Calculated properties

We ran PBEsol on As2CaCoNi (I-4m2) and found that its density of states within about 0.2 eV of the Fermi energy is 0.774 states/eV per atom, its degree of spin polarisation around E_F is -33.37 % and its largest on-site spin moment is 0.640 μB.

We ran PBE on NaCl-type AsLa (+1% [111] uniaxial strain) (remark: doubtful) and found that its density of states within about 0.2 eV of the Fermi energy is 0.089 states/eV per atom.

When Hf2MoV2W (C2/m) is calculated with LDA, the density of states within about 0.2 eV of the Fermi energy is 1.138 states/eV per atom.

We ran PBEsol on N4NbTiZr2 (Cmmm) and found that its density of states within about 0.2 eV of the Fermi energy is 0.410 states/eV per atom.

When NiPdGe2 (Pmn21) is calculated with r²SCAN+rVV10, the density of states within about 0.2 eV of the Fermi energy is 0.266 states/eV per atom.

We ran PBEsol on Ba2O6RuTa (P4/mmm) (-3% [100] uniaxial strain) and found that its density of states within about 0.2 eV of the Fermi energy is 0.388 states/eV per atom and its largest on-site spin moment is 0.035 μB.

We ran PBE on CoNiO2 (R-3m) (-1.2% biaxial strain in the (11-20) plane) and found that its density of states within about 0.2 eV of the Fermi energy is 0.701 states/eV per atom, its mean carrier speed at the Fermi energy is 1.159 10⁵ m/s, its degree of spin polarisation around E_F is -99.95 %, its largest on-site spin moment is 2.373 μB, its energy difference ΔE with respect to the unstrained lattice is 2.225 meV/atom and its half-trace of the in-plane stress tensor (compression negative) is -2.758 GPa.

When S4TaW (P-6m2) ((0001)-plane biaxial strain: -1.5%) is calculated with LDA, the density of states within about 0.2 eV of the Fermi energy is 0.398 states/eV per atom.